crystal & system & theory & remark & result \\
\hline
HCHO* → HCO* + H* on Al/Cu-terminated θ-CuAl2(101) & - & harmonic transition-state theory on rev-vdW-DF2 & this method missed its lab check on barriers & decadic logarithm of the forward rate coefficient in s⁻¹ at 200 °C 3.5; decadic logarithm of the forward rate coefficient in s⁻¹ at 300 °C 5.2; decadic logarithm of the forward rate coefficient in s⁻¹ at 400 °C 6.4; log10 of the reactive uptake coefficient per gas-surface collision at T = 300 °C 0.0 \\
reaction CCHCHCHC* → CHCHCHC* + C* on Mo/Si-terminated tetragonal MoSi2(110) & - & harmonic transition-state theory on optB88-vdW//rev-vdW-DF2 & the same calculation in rev-vdW-DF2 missed its lab check on barriers & decadic logarithm of the forward rate coefficient in s⁻¹ at 200 °C 1.7; decadic logarithm of the forward rate coefficient in s⁻¹ at 300 °C 3.8; decadic logarithm of the forward rate coefficient in s⁻¹ at 400 °C 5.2; log10 of the reverse rate constant in s⁻¹ at 300 °C, per site at unit coverages 4.2 \\
decomposition of chemisorbed or physisorbed CH3CH(CH3)NCHCNC(CH3)CH3 to surface-bound CH3CH(CH2)NCHCNC(CH3)CH3 and H on Co/Si-terminated CoSi2(110) & - & harmonic transition-state theory on r2SCAN+rVV10//rev-vdW-DF2 & the same calculation in rev-vdW-DF2 missed its lab check on barriers & decadic logarithm of the forward rate coefficient in s⁻¹ at 200 °C 4.6; decadic logarithm of the forward rate coefficient in s⁻¹ at 300 °C 6.0; decadic logarithm of the forward rate coefficient in s⁻¹ at 400 °C 6.9; log10 of the reverse rate constant in s⁻¹ at 300 °C, per site at unit coverages 4.6 \\
reaction AlH(CH3)2* → AlH(CH3)* + CH3* on Al/Ni-terminated NiAl(110) precovered with 2.4 dmap per nm² & 1.64 nm² cell, dmap: 1-dimethylamino-2-propoxide & harmonic transition-state theory on rev-vdW-DF2 & this method missed its lab check on clean surfaces' barriers; the layer rearranges into a higher form than its reference, and a lower one may exist; an adsorbed state may be short-lived; the layer has a lower arrangement that the search missed & decadic logarithm of the forward rate coefficient in s⁻¹ at 200 °C 5.0; decadic logarithm of the forward rate coefficient in s⁻¹ at 300 °C 6.3; decadic logarithm of the forward rate coefficient in s⁻¹ at 400 °C 7.3 \\
cyclo[C(CH)CHCHCHCH]* splitting into cyclo[C(C)CHCHCHCH]* and H* on Si-terminated HfSi(210) (lattice axes b < c < a) & - & harmonic transition-state theory on optB88-vdW//rev-vdW-DF2 & the same calculation in rev-vdW-DF2 missed its lab check on barriers & decadic logarithm of the forward rate coefficient in s⁻¹ at 200 °C 5.5; decadic logarithm of the forward rate coefficient in s⁻¹ at 300 °C 6.8; decadic logarithm of the forward rate coefficient in s⁻¹ at 400 °C 7.8; log10 of the reverse rate constant in s⁻¹ at 300 °C, per site at unit coverages 8.1 \\
AlH(CH3)2(ads) → Al(CH3)2(ads) + H(ads) on Al3Ta(110) (Al termination, Cl precoverage 8.6 nm⁻²) & surface cell area 1.4 nm² & harmonic transition-state theory on rev-vdW-DF2 & this method missed its lab check on clean surfaces' barriers; the surface itself rearranges; the layer rearranges into a lower form than its reference; the layer has a lower arrangement that the search missed; counts from the reactant's rearranged layer; may include a further rebuilding of the surface; the barrier may be too low, as DFT didn't follow the whole path & decadic logarithm of the forward rate coefficient in s⁻¹ at 200 °C 12.6; decadic logarithm of the forward rate coefficient in s⁻¹ at 300 °C 12.7; decadic logarithm of the forward rate coefficient in s⁻¹ at 400 °C 12.8 \\
the reaction Al(N(CH3)2)3* + NiCl2* → Al(N(CH3)2)3Cl* + NiCl* on Al-terminated Ni2Al3(10-11) & - & harmonic transition-state theory on rev-vdW-DF2 & this method missed its lab check on barriers & log₁₀(k1/s⁻¹), forward step, per site with θ = 1 for each adsorbed reactant, T = 200 °C -1.0; log₁₀(k1/s⁻¹), forward step, per site with θ = 1 for each adsorbed reactant, T = 300 °C 1.2; log₁₀(k1/s⁻¹), forward step, per site with θ = 1 for each adsorbed reactant, T = 400 °C 2.7; log10 of the reverse rate constant in s⁻¹ at 300 °C, per site at unit coverages 5.1 \\
Ti(CH3)Cl3* → Ti(CH2)Cl3* + H* step on Al-terminated Al3Ti(110) at a C2H5 precoverage of 5.7 nm⁻² & surface cell area 1.4 nm² & harmonic transition-state theory on optB88-vdW//rev-vdW-DF2 & the same calculation in rev-vdW-DF2 missed its lab check on clean surfaces' barriers; an adsorbed state may be short-lived; the layer rearranges into a higher form than its reference, and a lower one may exist; a lower path may have been missed; may be too fast, as any rise to the separated fragments isn't counted & decadic logarithm of the forward rate coefficient in s⁻¹ at 200 °C -9.2; decadic logarithm of the forward rate coefficient in s⁻¹ at 300 °C -5.5; decadic logarithm of the forward rate coefficient in s⁻¹ at 400 °C -2.9 \\